{"formula": "FeAl(110) surface", "sg": "Pm-3m", "case": "slab thickness = 10.3 Å", "xc": "MEAM (force field)", "surface energy [J/m2]": 1.67}
{"formula": "ordered PbS₀.₈Se₀.₂(11-20) surface", "sg": "R-3m", "case": "slab thickness = 4.2 Å", "xc": "MACE-MPA-0 (machine-learned potential)", "surface energy [J/m2]": 0.16}
{"formula": "ordered Cd₀.₅Zn₀.₅Se(11-20) surface", "sg": "P3m1", "case": "slab thickness = 4.1 Å", "xc": "SevenNet-0+D3(BJ) (machine-learned potential)", "surface energy [J/m2]": 0.39}
{"formula": "Si2C", "sg": "Imm2", "case": "(100) surface, 4.8 Å film", "xc": "PET-MAD-S 1.6 (machine-learned potential)", "surface energy [J/m2]": 1.94}
{"formula": "AgCuS(100) surface", "sg": "Cmcm", "case": "slab thickness = 3.9 Å", "xc": "PBEsol", "surface energy [J/m2]": 0.34}
{"formula": "CdSb(010) surface", "sg": "Pbca", "case": "slab thickness = 8.2 Å", "xc": "LDA", "surface energy [J/m2]": 0.47}
{"formula": "RhPt", "sg": "R-3m", "case": "(10-10) surface, 5.5 Å film", "xc": "SevenNet-l3i5 (machine-learned potential)", "surface energy [J/m2]": 1.36}
{"formula": "anatase HfO₂(110) surface", "sg": "I4₁/amd", "case": "slab thickness = 5.7 Å", "xc": "AM05", "surface energy [J/m2]": 1.54}
{"formula": "CoAl₃(110) surface", "sg": "P4/mmm", "case": "slab thickness = 7.8 Å", "xc": "CHGNet 0.3.0 (machine-learned potential)", "surface energy [J/m2]": 0.90}
{"formula": "ordered MgS₀.₅Se₀.₅(11-20) surface", "sg": "P3m1", "case": "slab thickness = 10.4 Å", "xc": "PW91", "remark": "doubtful: it includes the strain energy of another functional's geometry", "surface energy [J/m2]": 0.46}
{"formula": "PbSiGe2", "sg": "P3m1", "case": "(11-20) surface, 6.3 Å film", "xc": "r2SCAN+SOC", "remark": "doubtful: it includes the strain energy of another functional's geometry", "surface energy [J/m2]": 0.64}
{"formula": "sylvite (KCl)", "case": "(001) slab, slab thickness = 9.3 Å", "xc": "SevenNet-l3i5 (machine-learned potential)", "surface energy [J/m2]": 0.12, "observed": "surface energy 0.11 J/m² ((001) face, extrapolated to 0 K, cleavage or contact angle)"}
{"formula": "CsCl-type NiAl(110) surface", "case": "slab thickness = 8.2 Å", "xc": "r²SCAN", "remark": "doubtful: it includes the strain energy of another functional's geometry", "surface energy [J/m2]": 1.83}
{"formula": "θ-TaN(11-20) surface", "sg": "P-6m2", "case": "slab thickness = 13.2 Å", "xc": "WC", "remark": "doubtful: it includes the strain energy of another functional's geometry", "surface energy [J/m2]": 3.68}
{"formula": "Cu3Al4", "sg": "C2/m", "case": "(100) surface, 17.4 Å film", "xc": "r²SCAN", "surface energy [J/m2]": 1.12}
{"formula": "PdNiSi₂(110) surface", "sg": "P2₁/m", "case": "slab thickness = 8.6 Å", "xc": "PBEsol", "surface energy [J/m2]": 1.80}
{"formula": "cubic Rb₂S(111) surface", "case": "slab thickness = 4.5 Å", "xc": "PET-OMat-S (machine-learned potential)", "surface energy [J/m2]": 0.15}
{"formula": "SnGeO4", "sg": "Cmmm", "case": "(010) surface, 9.8 Å film", "xc": "PW91", "remark": "doubtful: it includes the strain energy of another functional's geometry", "surface energy [J/m2]": 1.10}
{"formula": "RuNiAl₂(110) surface", "sg": "P4/mmm", "case": "slab thickness = 4.2 Å", "xc": "LDA", "remark": "doubtful: it includes the strain energy of another functional's geometry", "surface energy [J/m2]": 2.42}
{"formula": "Fe3Ge", "sg": "P63/mmc", "case": "(0001) surface, 8.1 Å film", "xc": "LDA", "surface energy [J/m2]": 2.05}
{"formula": "FeB-type HfSi(100) surface", "case": "slab thickness = 13.6 Å", "xc": "MACE-MPA-0 (machine-learned potential)", "surface energy [J/m2]": 2.28}
{"formula": "MoPt2-type VPt₂(001) surface", "sg": "Immm", "case": "slab thickness = 16.8 Å", "xc": "PET-MAD-S 1.6 (machine-learned potential)", "surface energy [J/m2]": 2.15}
{"formula": "CaSn(010) surface", "sg": "Cmcm", "case": "slab thickness = 22.6 Å", "xc": "PET-OMat-S (machine-learned potential)", "surface energy [J/m2]": 0.39}
{"formula": "AlNbN₂(11-20) surface", "sg": "R-3m", "case": "slab thickness = 8.7 Å", "xc": "r2SCAN+rVV10", "remark": "doubtful: it includes the strain energy of another functional's geometry", "surface energy [J/m2]": 3.01}
{"formula": "IrTe₂(010) surface", "sg": "C2/m", "case": "slab thickness = 6.0 Å", "xc": "PBEsol", "surface energy [J/m2]": 1.11}
{"formula": "CdHg₂Te₃(010) surface", "sg": "Imm2", "case": "slab thickness = 6.9 Å", "xc": "PET-OMat-S+D3(BJ) (machine-learned potential)", "surface energy [J/m2]": 0.29}
{"formula": "ordered GaAs₀.₈Sb₀.₂(010) surface", "sg": "Imm2", "case": "slab thickness = 10.2 Å", "xc": "PBEsol", "surface energy [J/m2]": 0.66}
{"formula": "ZrTaC₂(110) surface", "sg": "P4/mmm", "case": "slab thickness = 9.2 Å", "xc": "LDA", "remark": "doubtful: it includes the strain energy of another functional's geometry", "surface energy [J/m2]": 1.79}
{"formula": "HfCoSi(110) surface", "sg": "F-43m", "case": "slab thickness = 8.2 Å", "xc": "PET-OMat-S (machine-learned potential)", "surface energy [J/m2]": 1.59}
{"formula": "NiCu₅(010) surface", "sg": "C2/m", "case": "slab thickness = 15.1 Å", "xc": "MEAM (force field)", "surface energy [J/m2]": 1.44}
{"formula": "B2 MgSc(110) surface", "sg": "Pm-3m", "case": "slab thickness = 10.1 Å", "xc": "MACE-MPA-0 (machine-learned potential)", "surface energy [J/m2]": 0.98}
{"formula": "Ga2AlSb3", "sg": "I-4m2", "case": "(100) surface, 4.4 Å film", "xc": "r²SCAN", "surface energy [J/m2]": 0.48}